{"compound": "β-Ga2O3(100) with a Pt3Sn overlayer", "method": "r²SCAN with HSE06 band edges", "remark": "this method failed its lab check", "barrier height ΦBn [eV]": 0.82, "barrier height ΦBp [eV]": 3.37}
{"compound": "Fm-3m Al(111)/Fm-3m Cs2TeBr6(111) stack", "method": "r²SCAN+rVV10 with HSE06 band edges", "remark": "this method failed a lab check: a barrier's change between two metals on one substrate", "barrier height ΦBn [eV]": 1.02, "barrier height ΦBp [eV]": 1.42}
{"compound": "amorphous Si0.8P0.2O2.1/GaAs", "method": "r²SCAN with hybrid band edges", "remark": "a learned potential made the glass; this method failed its lab check", "electron tunneling barrier [eV]": 3.661, "hole tunneling barrier [eV]": 4.335}
{"compound": "substitutional C on the Ge/Si site at the NiSi0.5Ge0.5(010)/Si0.5Ge0.5(001) interface", "system": "1.62×10¹⁴ per cm²", "method": "HSE", "remark": "another sort of site lies lower; an idealized interface; the same calculation in r2SCAN failed its lab check", "electron SBH [eV]": 0.71, "Schottky barrier height to p-type material, φBp [eV]": 0.21}
{"compound": "Pm-3m NdCd(110) on I41/amd SrCu2O2(100)", "method": "r²SCAN+rVV10 with HSE06 band edges", "remark": "this method failed a lab check: a barrier's change between two metals on one substrate; 4f levels left out", "barrier height ΦBn [eV]": 0.67, "barrier height ΦBp [eV]": 2.42}
{"compound": "ZnTe(001) with a Rh2Si overlayer", "method": "r²SCAN with HSE06 band edges", "remark": "this method failed a lab check: a barrier's change between two contacts on one III–V crystal; this method failed a lab check: a barrier's change between two nitrides or other such compounds on Si or Ge", "barrier height ΦBn [eV]": 1.57, "barrier height ΦBp [eV]": 0.38}
{"compound": "amorphous Si0.6Ti0.4O1.71N0.19/4H-SiC", "method": "r²SCAN with hybrid band edges", "remark": "a learned potential made the glass; this method failed a lab check: barrier for electrons", "electron tunneling barrier [eV]": 0.751}
{"compound": "Si(001) with a ScSi overlayer, with interfacial Hf", "method": "r²SCAN with HSE06 band edges", "remark": "this method failed its lab check", "barrier height ΦBn [eV]": 0.29, "barrier height ΦBp [eV]": 0.83}
{"compound": "Fd-3m YPt2(100)/P42/nmc HfO2(100) stack", "method": "r²SCAN+rVV10 with HSE06 band edges", "remark": "this method failed a lab check: a barrier's change between two metals on one substrate", "barrier height ΦBn [eV]": 2.25, "barrier height ΦBp [eV]": 4.06}
{"compound": "Bi(0001) on GeO2(0001) (quartz structure)", "method": "r²SCAN+rVV10 with HSE06 band edges", "barrier height ΦBn [eV]": 0.22}
{"compound": "P-62m Pd2Si(0001)/F-43m BP(111)B stack", "method": "r²SCAN+rVV10 with HSE06 band edges", "remark": "this method failed a lab check: a barrier's change between two metals on one substrate", "barrier height ΦBn [eV]": 1.55, "barrier height ΦBp [eV]": 0.40}
{"compound": "HfW2 on BAs(001)", "method": "r²SCAN with HSE06 band edges", "remark": "this method failed its lab check", "barrier height ΦBn [eV]": 0.95, "barrier height ΦBp [eV]": 0.81}
{"compound": "I-4 Ni3P(100)/Fm-3m SnF3(100) stack", "method": "r²SCAN+rVV10 with HSE06 band edges", "remark": "this method failed a lab check: a barrier's change between two metals on one substrate", "barrier height ΦBn [eV]": 1.17, "barrier height ΦBp [eV]": 2.80}
{"compound": "Mo(110)/ZrSiO4(101) interface", "method": "r²SCAN+rVV10 with HSE06 band edges", "barrier height ΦBn [eV]": 2.23}
{"compound": "diamond(111) with a Pt2Si overlayer", "method": "r²SCAN with HSE06 band edges", "remark": "this method failed its lab check", "barrier height ΦBn [eV]": 4.43, "barrier height ΦBp [eV]": 0.87}
{"compound": "amorphous MgO/InAs", "method": "r²SCAN with hybrid band edges", "remark": "a learned potential made the glass; this method failed its lab check", "electron tunneling barrier [eV]": 2.989, "hole tunneling barrier [eV]": 2.435}
{"compound": "Fm-3m Al(100) on P42/mnm GeO2(100)", "method": "r²SCAN+rVV10 with HSE06 band edges", "remark": "this method failed a lab check: a barrier's change between two metals on one substrate", "barrier height ΦBn [eV]": -0.12, "barrier height ΦBp [eV]": 3.87}
{"compound": "Si(110)/TiSi(010) heterointerface with B atoms occupying Si sites", "system": "1.59×10¹⁴ per cm²", "method": "HSE", "remark": "an idealized interface; the same calculation in r2SCAN failed its lab check", "electron SBH [eV]": 0.45, "Schottky barrier height to p-type material, φBp [eV]": 0.70}
{"compound": "P63/mmc NbSe2(0001) on P63/mmc LiO(0001)", "method": "r²SCAN+rVV10 with HSE06 band edges", "remark": "this method failed a lab check: a barrier's change between two metals on one substrate", "barrier height ΦBn [eV]": 3.27, "barrier height ΦBp [eV]": 1.09}
{"compound": "Pnma Pt2Ge3(100)/P63/mmc Sc2O2S(0001) stack", "method": "r²SCAN+rVV10 with HSE06 band edges", "remark": "this method failed a lab check: a barrier's change between two metals on one substrate", "barrier height ΦBn [eV]": 1.39, "barrier height ΦBp [eV]": 1.85}
{"compound": "Ta on H-terminated diamond(110)", "method": "r²SCAN with HSE06 band edges", "remark": "this method failed its lab check", "barrier height ΦBn [eV]": 4.70, "barrier height ΦBp [eV]": 0.59}
{"compound": "β-Ga2O3(001) with a RhGe overlayer", "method": "r²SCAN with HSE06 band edges", "remark": "this method failed its lab check", "barrier height ΦBn [eV]": 0.89, "barrier height ΦBp [eV]": 3.30}
{"compound": "Pbcn W2C(010)/P63mc ZnO(10-10) stack", "method": "r²SCAN+rVV10 with HSE06 band edges", "remark": "this method failed a lab check: a barrier's change between two metals on one substrate", "barrier height ΦBn [eV]": -0.13, "barrier height ΦBp [eV]": 2.66}
{"compound": "Ge(110) with a RuB2 overlayer", "method": "r²SCAN with HSE06 band edges", "remark": "this method failed its lab check", "barrier height ΦBn [eV]": 0.63, "barrier height ΦBp [eV]": 0.02}
{"compound": "c-BN(001) with a Hf2Pd overlayer", "method": "r²SCAN with HSE06 band edges", "remark": "this method failed its lab check", "barrier height ΦBn [eV]": 2.89, "barrier height ΦBp [eV]": 2.89}
{"compound": "amorphous Ti0.9B0.1O1.95/GaN", "method": "r²SCAN with hybrid band edges", "remark": "a learned potential made the glass; this method failed a lab check: barrier for electrons", "electron tunneling barrier [eV]": 0.529}
{"compound": "Ta(110)/PtSe2 monolayer junction", "method": "r²SCAN+rVV10 with HSE06 band edges", "remark": "the sheet didn't stay whole; this method failed a lab check: a barrier's change between two contacts, against spectra", "barrier height ΦBn [eV]": 2.024, "barrier height ΦBp [eV]": -0.283}
{"compound": "amorphous Mg0.8Ba0.2O/Ge", "method": "r²SCAN with hybrid band edges", "remark": "a learned potential made the glass; this method failed its lab check", "electron tunneling barrier [eV]": 2.576, "hole tunneling barrier [eV]": 2.198}
{"compound": "P-6m2 ZrTe(10-10) on Cmm2 V2MoO8(010)", "method": "r²SCAN+rVV10 with HSE06 band edges", "remark": "this method failed a lab check: a barrier's change between two metals on one substrate", "barrier height ΦBn [eV]": 0.04, "barrier height ΦBp [eV]": 1.91}
{"compound": "AlGaAs2(110) with a Tm overlayer", "method": "r²SCAN with HSE06 band edges", "remark": "this method failed a lab check: a barrier's change between two contacts on one III–V crystal; this method failed a lab check: a barrier's change between two nitrides or other such compounds on Si or Ge; 4f levels left out", "barrier height ΦBn [eV]": 0.74, "barrier height ΦBp [eV]": 1.00}
{"compound": "AlGaN2(10-10) with a CuGa2 overlayer", "method": "r²SCAN with HSE06 band edges", "remark": "this method failed its lab check", "barrier height ΦBn [eV]": 1.71, "barrier height ΦBp [eV]": 2.47}
{"compound": "Fm-3m Rh(111) on P-3m1 HfS2(0001)", "method": "r²SCAN+rVV10 with HSE06 band edges", "remark": "this method failed a lab check: a barrier's change between two metals on one substrate", "barrier height ΦBn [eV]": 0.33, "barrier height ΦBp [eV]": 1.51}